1. amorphous HfO2 with 6.7 F atoms/nm², F atom (bonded to Hf of the surface) of reacted XeF2 (split into Xe (with no bond to the surface) and 2 × F (on Hf)), adsorbed at a surface density of 0.84 × 10¹⁴ per cm²: r2SCAN+rVV10 (remark: one small patch, and a learned potential made the glass; the surface is metastable, as it has a lower form; other products may be lower) adsorbate–surface F–Hf bond length 1.93 Å, Δz above the uppermost heavy atom of the adsorbate-free surface -1.5 Å